Simulation summary

r2SCAN+rVV10 predicts that a substrate-free Hf0.5Zr0.5O2 film 5 cation layers thick, cut parallel to the (011) plane of the monoclinic P21/c crystal (Hf and Zr alternating from plane to plane, clean and uncapped) (remark: not checked against measurements) has a mean d(M–O_2c) on the lower-E_vac face of 1.98 Å, an average QTAIM atomic charge of O coordinated to 2 cations at the surface with the lower vacuum level of -1.21 e, a mean d(M–O_3c) on the lower-E_vac face of 2.13 Å and an average QTAIM atomic charge of O coordinated to 3 cations at the surface with the lower vacuum level of -1.32 e. r2SCAN+rVV10 gives a free-standing (011) film of 12 cation layers cut from polar orthorhombic (Pca21) HfO2 (polar axis c, bare) (remark: not checked against measurements; it may have no barrier to the lower form; only metastable) an average bond length d_avg of O coordinated to 2 metal atoms at the surface with negative polarization charge of 2.00 Å, an average Bader charge of O bonded to 2 cations at the negative polar face of -1.25 e, an average bond length d_avg of O coordinated to 3 metal atoms at the surface with negative polarization charge of 2.10 Å and an average Bader charge of O bonded to 3 cations at the negative polar face of -1.31 e. r2SCAN+rVV10 gives an unsupported (111) nanosheet comprising 5 cationic layers of orthorhombic Pca21-ZrO2 (polar direction c, strained +3% along both in-plane directions, no surface passivation) (remark: not checked against measurements) an average bond length d_avg of O coordinated to 2 metal atoms at the surface with negative polarization charge of 2.03 Å, an average Bader charge of O bonded to 2 cations at the negative polar face of -1.28 e, an average bond length d_avg of O coordinated to 3 metal atoms at the surface with negative polarization charge of 2.20 Å, an average Bader charge of O bonded to 3 cations at the negative polar face of -1.35 e, an average bond length d_avg of O coordinated to 4 metal atoms at the surface with negative polarization charge of 2.23 Å and an average Bader charge of O bonded to 4 cations at the negative polar face of -1.33 e.